Simulation summary

Ba4AgHgGeSb in R3m, (11-20) surface by r²SCAN → surface energy σ 0.49 J m-2
CdAlSbSe in R3m, temperature: 600, bands: hse06, carriers: holes, doping: 19 by perturbation theory (r²SCAN) → high-frequency dielectric constant ε$_{∞}$ used in the AMSET calculation 8.2
Ge$_{3}$TeSe$_{2}$ in P3m1 by HSE06+D3 → calculated minimum direct band gap 0.90 eV, D$_{calc}$ 5.73 g/cm^3, signed distance to the hull of all other phases (positive above) 36 meV per atom
GaAl(H2S)BrCl5·H2O in P1 by r²SCAN+rVV10 → atomic volume 21.0 Å3/atom
Ag$_{2}$VO$_{2}$(AsO$_{4}$) in P$\bar{1}$ by r²SCAN+rVV10 → D$_{calc}$ 5.72 g/cm^3, signed distance to the hull of all other phases (positive above) 11 meV per atom, cohesive energy 4.57 eV atom⁻¹
Hf$_{2}$ZrO$_{3}$ in P$\bar{6}$2m, temperature: 300 by Boltzmann equation in PET-MAD, on a structure that the potential relaxed and DFT didn't (remark: without scattering by electrons) → lattice thermal conductivity along the b axis at 300 K from the Boltzmann transport equation with a machine-learning potential 28.16 W/(m K), c-axis phonon thermal conductivity κ$_{ph}$ at T = 300 K (Boltzmann transport equation, MLFF) 25.35 W/(m K)
Be5Te4Se in I-4 by r²SCAN+rVV10 → atomic volume 21.2 Å3/atom
W$_{2}$Ir$_{2}$InGa in P$\bar{4}$m2 by r²SCAN → formation energy -0.09 eV atom⁻¹
monoclinic La$_{2}$NiMnO$_{6}$, (010) slab by r²SCAN+U → surface energy σ 1.44 J m-2
SrZn$_{2}$O$_{3}$ in Imm2 by r²SCAN → calculated minimum direct band gap 2.42 eV
CaSiTeO$_{6}$ in P312 by HSE → calculated minimum direct band gap 5.91 eV, calculated E$_{gap}$ with SO coupling 5.64 eV, D$_{calc}$ 4.55 g/cm^3, signed distance to the hull of all other phases (positive above) 14 meV per atom
Bi$_{4}$Ta$_{6}$Nb$_{12}$O$_{13}$ in P4/mmm by r²SCAN (remark: the magnetic order is undecided) → largest atomic magnetic moment 0.24 μ_B, magnitude of the spin polarisation of the Fermi-level density of states 5 %, energy by which FM order is favored over the best competing order 2 meV per magnetic atom
W4Fe5B6 in P4/mbm, gap: HSE06 by r²SCAN, with independent particles → film thickness required to reach an optical density of 3 at 193 nm 48 nm, film n at 193 nm 2.07, 193 nm k value of the film 2.17
Y$_{7}$ZrW$_{4}$N$_{16}$ in P$\bar{1}$, (010) slab by r²SCAN (remark: may be polar) → surface energy σ 1.30 J m-2
Cs2TlAs3P4 in Pnma by r²SCAN+rVV10 → G-modulus 7 GPa, Young modulus 18 GPa
SmY2Ta3O12 in C2/c by r²SCAN → minimum optical phonon frequency at q = 0 83 cm-1, top of the phonon spectrum at Γ with the LO–TO correction applied 833 cm-1, lowest IR-active phonon frequency 153 cm-1, birefringence Δn at zero frequency 1.89